Crystal  System  Functional  Remark  Quadrupole coupling C_Q of ¹⁷O [MHz]
InGaZnO4 in the amorphous phase  O atom (bonded to 1 Ga and 3 Zn; 2.37 Å from the defect) at interstitial H (charge -1; as a hydroxyl; nearest metals Zn at 2.1 Å, Ga at 2.4 Å, In at 2.5 Å, Zn at 2.6 Å and Zn at 2.7 Å)  HSE06 on r2SCAN geometries  such values missed their lab check; a learned potential made the glass; metals trap two of the electrons, and in HSE06 such forms are almost never as stable as charge +1; includes a lasting rearrangement of the glass; the sign means little, as η is near 1  -1.45